Calculated properties

- P63/mmc NbSe2(0001) on Pm-3m BaSnO3(100): r²SCAN+rVV10 (remark: this method failed a lab check: work of separation) work per unit area to separate the interface into two free surfaces 0.557 J/m²
- FeAs2(010) [Pnnm] covered by AlF3(01-12) [R-3c]: r²SCAN+rVV10 with HSE06 band edges VBO (AlF3 − FeAs2) -5.92 eV, CBO (AlF3 − FeAs2) 3.50 eV